Ag<sub>6</sub>V<sub>2</sub>O<sub>5</sub>(AsO<sub>4</sub>)<sub>2</sub> (C2/c) / r²SCAN shifted to the HSE06 gap / n(0) 2.17 / electronic dielectric constant 4.72 / n at 589 nm 2.29 / long-wavelength birefringence 0.119 / birefringence at 589 nm 0.133 / direct-transition absorption onset at α = 1 × 10⁴ cm⁻¹ 2.77 eV
NaScGe2O6 (C2/c) / hybrid DFT (HSE06) / calculated energy gap 5.63 eV